Calculated properties

* the reaction WCl6(g) + 6 HI(g) → W(s) + 3 I2(g) + 6 HCl(g): r2SCAN+rVV10//rev-vdW-DF2 (remark: this method missed its lab check, putting depositions too far uphill) E_elec(products) − E_elec(reactants) 1.44 eV, free energy of reaction, ΔGr, at 200 °C and a partial pressure of 1 bar for each gas 0.23 eV, free energy of reaction, ΔGr, at 300 °C and a partial pressure of 1 bar for each gas -0.04 eV, free energy of reaction, ΔGr, at 400 °C and a partial pressure of 1 bar for each gas -0.31 eV
* reaction 1/3 AlH3(N(CH3)3)(g) + 1/4 [CuCl]4(g) → Cu(s) + 1/3 AlCl3(g) + 1/3 N(CH3)3(g) + 1/2 H2(g): RPBE//rev-vdW-DF2 (remark: this method missed its lab check, putting depositions too far uphill) E_elec(products) − E_elec(reactants) -0.96 eV, free energy of reaction, ΔGr, at 200 °C and a partial pressure of 1 bar for each gas -1.26 eV, free energy of reaction, ΔGr, at 300 °C and a partial pressure of 1 bar for each gas -1.32 eV, free energy of reaction, ΔGr, at 400 °C and a partial pressure of 1 bar for each gas -1.38 eV
* reaction Ni(tmeda)Cl2(g) + SiH4(g) → Ni(s) + tmeda(g) + SiCl2(g) + 2 H2(g), tmeda: tetramethylethylenediamine: optB88-vdW//rev-vdW-DF2 (remark: this method missed its lab check, putting depositions too far uphill) E_elec(products) − E_elec(reactants) 0.58 eV, free energy of reaction, ΔGr, at 200 °C and a partial pressure of 1 bar for each gas -1.09 eV, free energy of reaction, ΔGr, at 300 °C and a partial pressure of 1 bar for each gas -1.39 eV, free energy of reaction, ΔGr, at 400 °C and a partial pressure of 1 bar for each gas -1.70 eV
* reaction Ni(iPr-dad)2(g) + Al(CH3CH(CH2)CH3)3(g) → NiAl(s) + 2 iPr-dad(g) + 3 CH3C(CH2)CH3(g) + 3/2 H2(g), iPr-dad: 1,4-diisopropyl-1,4-diazabutadiene: rev-vdW-DF2 (remark: this method missed its lab check, putting depositions too far uphill) E_elec(products) − E_elec(reactants) 1.59 eV, free energy of reaction, ΔGr, at 200 °C and a partial pressure of 1 bar for each gas -2.43 eV, free energy of reaction, ΔGr, at 300 °C and a partial pressure of 1 bar for each gas -3.16 eV, free energy of reaction, ΔGr, at 400 °C and a partial pressure of 1 bar for each gas -3.89 eV